First-principles data

bulk GaP (F-43m) in which 3.12% of the gallium sites are occupied by zinc (impurity density 7.7×10²⁰ cm⁻³), neutral dopants on a regular lattice, r2SCAN cell of the dopant-free crystal, SOC off by r²SCAN (remark: the same calculation in HSE06 missed its lab check) → computed change in the band gap on doping (between the host-like band edges) -0.028 eV
an extra Ir atom in amorphous GeS2, Fermi level at mid-gap by r²SCAN (remark: not checked against measurements; a learned potential made the glass; no lower charge was tried; the guest binds to a flaw of the glass in some cells) → most stable charge state -1 e
alpha-quartz GeO2 (P3121), Hf on Ge's site next to Si on Ge's site, charge +1, spin 1/2, about C1 symmetry, nucleus: Hf with 4 O at 1.90 to 2.10 Å, part of the defect, 2.1 Å from the atom with the most spin by r²SCAN on HSE06 geometries (remark: HSE06, which gave the structure, may spread the hole too far) → net spin on the atom (in its Voronoi cell) -0.019 electrons
adsorbate-free monoclinic HfO$_2$($\bar{1}$11), one impact of a neutral 25 eV Xe atom, normal incidence, aimed 0.1 Å from the highest Hf atom, on a line passing 1.69 Å from O at the top and 0.10 Å from Hf 0.9 Å below the top, slab at 0 K, at the moment of greatest force on the projectile by RPBE on r²SCAN geometries (remark: not checked against measurements; one trajectory, not a mean) → potential energy (relative to the slab at rest and the projectile far away) 17.07 eV
w-AlN, $\mathrm{Mg_{Al}}$-$\mathrm{H_{i}}$ pair, spin magnetic moments of 1 and 0 μB in charge states -1 and -2, respectively by HSE (remark: one charge is never the lowest (negative U); the pair isn't bound at some charges) → mass-weighted displacement ΔQ between the charge states (-1/-2) 1.49 amu^½ Å, largest displacement of an atom between the charge states (-1/-2) 0.30 Å
amorphous InGaO_x (In/Ga = 1/2), O atom (bonded to 2 In and 2 Ga; 2.60 Å from the defect) at an O vacancy (charge 0; the missing O was bonded to 3 In and 1 Ga; nearest metals In at 1.7 Å, Ga at 2.1 Å, In at 2.3 Å, In at 2.4 Å and Ga at 3.0 Å) by r²SCAN (remark: such values missed their lab check; a learned potential made the glass; the sign means little, as η is near 1) → quadrupole coupling C_Q of ¹⁷O -2.16 MHz, field-gradient asymmetry η 0.90
clean β-Ga$_2$O$_3$(010) surface, surface O atom (bonded to N of the adsorbate; 2.0 Å above the adsorbate-free surface's top heavy atom) beside reacted NF3 (split into NO (with O from the slab, with no bond to the surface) and 3 × F (on Ga)), surface concentration Γ = 0.73 nm⁻² by r²SCAN ΔSCF on r²SCAN+rVV10 geometries (remark: its lab check passed, but had no case like this; the surface is metastable, as it has a lower form; other products may be lower) → initial-state part of the O 1s shift (relative to the substrate's own line) 4.97 eV
the reaction Hf(NH3)I2* → Hf(NH2)(HI)I* on Hf/N-terminated HfN(100) by rev-vdW-DF2 (remark: this method puts whole depositions too far uphill) → reaction energy (each species adsorbed separately) 1.34 eV